DFT results

We ran r2SCAN on the 193Ir Mössbauer effect in Ca3Ir8B6 in Fmmm, no. 69 and found that its ⟨δ⟩ relative to Ir metal is 0.14 mm/s.

When the 193Ir Mössbauer spectrum of Ba5AlIr2O11 in Pnma is calculated with r2SCAN, the ⟨δ⟩ relative to Ir metal is -0.42 mm/s.

When the 193Ir Mössbauer spectrum of Ra4YIr3O12 in R-3m is calculated with r2SCAN, the ⟨δ⟩ relative to Ir metal is -0.61 mm/s.

We ran r2SCAN on the 193Ir Mössbauer effect in Ir5Ga2Si in Pbam, no. 55 and found that its ⟨δ⟩ relative to Ir metal is -0.92 mm/s.

We ran r2SCAN on the 193Ir Mössbauer effect in La2HfIr4Ge3 in P-4m2, no. 115 and found that its ⟨δ⟩ relative to Ir metal is 0.40 mm/s.

We ran r2SCAN on the 193Ir Mössbauer effect in Hf2CoIrAs2 in Pm, no. 6 and found that its ⟨δ⟩ relative to Ir metal is 0.46 mm/s.

We ran r2SCAN on the 193Ir Mössbauer effect in Y16Mg3Ir4Al in R3m, no. 160 and found that its ⟨δ⟩ relative to Ir metal is 2.63 mm/s.

When the 193Ir Mössbauer spectrum of Nb2Co3Ir3 in Pmmm is calculated with r2SCAN, the ⟨δ⟩ relative to Ir metal is 1.12 mm/s.